DFT results

LiVBr4 (P21/c) by a test of r2SCAN+U+rVV10's magnetic order (no splitting calculated) → average altermagnetic splitting ⟨ΔE⟩ from HSE06 0.000 eV